Calculations on Ca₄LaBiTa₂O₁₂ (R3) with HSE06 yield a calculated band gap of 4.35 eV.